Computed values

monoclinic C2Hf2Ta [C2/c, #15]
functional: r2SCAN meta-GGA
shortest Ta–C bond length: 2.14 angstrom
shortest Hf–C bond length: 2.27 angstrom

monoclinic CeK3Np2Se6 [C2/m, #12]
functional: r2SCAN+rVV10
shortest Np–Se bond length: 2.96 angstrom
shortest Ce–Se bond length: 2.98 angstrom
shortest K–Se bond length: 3.29 angstrom

TaNb2Te4S2 [P3m1]
functional: r2SCAN+rVV10
shortest Ta–S bond length: 2.53 angstrom
shortest Nb–Te bond length: 2.78 angstrom

tetragonal Ca4GeP [P4/mmm, #123]
functional: r2SCAN meta-GGA
shortest Ca–P bond length: 3.02 angstrom
shortest Ca–Ge bond length: 3.04 angstrom

trigonal HN3Th2 [P3m1, #156]
functional: r2SCAN meta-GGA
shortest N–H bond length: 1.02 angstrom
shortest Th–N bond length: 2.31 angstrom

orthorhombic Fe3NiTi4 [Pmmm, #47]
functional: r2SCAN meta-GGA
shortest Ti–Fe bond length: 2.54 angstrom
shortest Ti–Ni bond length: 2.59 angstrom

VI2Br [C2/m]
functional: r2SCAN+U+rVV10
shortest V–Br bond length: 2.58 angstrom
shortest V–I bond length: 2.71 angstrom

tetragonal Ga3Sm5 [I4/mcm, #140]
functional: r2SCAN meta-GGA
nearest-neighbour Ga–Ga distance: 2.59 angstrom
shortest Sm–Ga bond length: 3.11 angstrom